Calculated properties

[PBEsol] N4 V1 W1 Zr2 [#8]: formation energy = -1.2 eV atom⁻¹
[PBE] SnSi3 [P-4m2], +2% biaxial strain in the (110) plane: lowest ω_opt(Γ) (< 0 if imaginary) = 102.0 cm-1
[PBEsol] ordered Hf0.625Ti0.375N [#12], +5.4% shear strain between [010] and [001]: density of states N(E) averaged over approximately EF ± 0.4 eV = 0.358 states/eV per atom, strain energy Es = 16.92 meV/atom, σ_shear = 9.527 GPa
[PBEsol+D3] willemite-II Si3N4: computed direct band gap = 3.980 eV; vs experimental value: Si3N4 (c (cubic), Fd-3m): band gap 4.8 eV